Calculated properties

r2SCAN+rVV10 gives the reaction Si-O + CH3OH → Si-OCH3 + H-O of one molecule with one Si-O bond in glassy phosphosilicate network of composition Si₃₂P₄O₇₄ with 0.125 P atoms per Si (at one 1.63 Å bond picked for a low transition state and for a low product, with the attacked Si bonded to 4 O, and the leaving O to 2 Si at an angle of 126° to the bond, at the transition state) (remark: the glass is a bond-switching model) a net Bader charge of the silicon atom under attack of 3.26 e, a QTAIM charge of the leaving O atom of -1.55 e, a partial charge (Bader) on the molecule's O of -1.32 e and a partial charge (Bader) on the transferred H of 0.65 e.

r2SCAN+rVV10 gives the reaction Si-C + H2S → Si-SH + H-C of one molecule with one Si-C bond in H-free a-SiO_xC_y with 9 at.% C (cell composition Si₄₂C₁₀O₆₄) (at one 1.97 Å bond picked for a low product, with the attacked Si bonded to 3 O and 1 C, and the leaving C to 4 Si at angles of 100°, 110° and 111° to the bond, before the molecule comes) (remark: the glass is a bond-switching model) a net Bader charge of the silicon atom under attack of 3.12 e and a QTAIM charge of the leaving C atom of -2.72 e.